First-principles data

Crystal; Symmetry; System; Theory; Tensile surface stress averaged over directions [N/m]
Y2AuAl6Si4 (0001); R-3m; outermost layer Al, subsurface Si; DFT (r2SCAN); 1.6
ZrCr2; Cmcm; (110) surface, ending in Zr2Cr over 2 Cr; DFT (r2SCAN); 0.5
BaTeS3 (0 1 1); Pnma; outermost layer a half-occupied layer of Te, subsurface S; r2SCAN+rVV10; 0.6
Cs3AlO3; P21/c; (100) surface, ending in Cs over O; DFT (r2SCAN); 0.2
GaAl2C (10-10); P63/mmc; outermost layer Ga (out of GaAl2), subsurface 2 Al (out of GaAl2) and 2 C; DFT (r2SCAN); 1.1
EuAuSb (10-10); P63/mmc; outermost layer Au (out of AuSb), subsurface Sb (out of AuSb) and 2 Eu; r2SCAN+rVV10; -0.6
Heusler HoPd2Sn (1 1 1); -; outermost layer a half-occupied layer of Ho, subsurface Pd; DFT (r2SCAN); 2.4
Sc5Rh4Si10 (1 0 0); P4/mbm; outermost layer a half-occupied layer of ScSi2, subsurface Rh, Si, Sc, Si, Si, Sc, Si, Rh, Rh, Si, Sc, Si, Si, Sc, Si, Rh, ScSi2 and Rh; DFT (r2SCAN); 1.6
LaAu2F8; I422; (001) surface, ending in half a plane of Au over 4 F; DFT (r2SCAN); -1.5
La3Ge3Cl2; C2/m; (010) surface, ending in La3Ge3Cl2 over La3Ge3Cl2; r2SCAN+rVV10; 0.2
Y3ZrZn4 (2 0 1); P4/mmm; outermost layer a half-occupied layer of Y, subsurface Zn, Y, Zn and Zr; DFT (r2SCAN); 1.3
ThCr2Si2-type BaRu2As2; I4/mmm; (103) surface, ending in Ru over As; DFT (r2SCAN); 0.7
BaNi2Ge2 (1 0 1); I4/mmm; outermost layer a half-occupied layer of Ba, subsurface Ni; DFT (r2SCAN); 0.6
Cu2InSeS2 (0 1 0); Cc; outermost layer CuS, subsurface InSe; DFT (r2SCAN); 0.5
Ho2In (10-10); P63/mmc; outermost layer a half-occupied layer of Ho, subsurface HoIn; DFT (r2SCAN); 0.7
A15 Ti3Sb (1 0 0); -; outermost layer a half-occupied layer of Ti, subsurface Ti2Sb; DFT (r2SCAN); 1.3